Calculated properties

## gaseous TiO, name: titanium monoxide
ωB97M-V without VV10//ωB97X-D3(BJ) results
remark: not checked against measurements
mean static electronic polarizability: 13.7 Å³

## gaseous As(CF3)2, name: bis(trifluoromethyl)arsenic
ωB97M-V without VV10//ωB97X-D3(BJ) results
remark: not checked against measurements
mean static electronic polarizability: 9.06 Å³

## gaseous Si(CF3)Cl3, name: trichloro(trifluoromethyl)silane
ωB97M-V without VV10//ωB97X-D3(BJ) results
remark: not checked against measurements
mean static electronic polarizability: 11.7 Å³

## gaseous Al(NH2)3, name: triamidoaluminium
ωB97M-V without VV10//ωB97X-D3(BJ) results
remark: not checked against measurements
mean static electronic polarizability: 7.77 Å³